Formula	Space group	Case	Functional	Result	measured
hexagonal tungsten monocarbide	-	under biaxial strain of +1.5% in the (11-20) plane	HSEsol	calculated band gap 0.00 eV	unstrained WC (P-6m2): band gap = 0 eV (a metal, no gap)
CoPtNi2	P4/mmm	-	v2-sregTM	magnetic moment per atom 0.91 μ_B/atom	-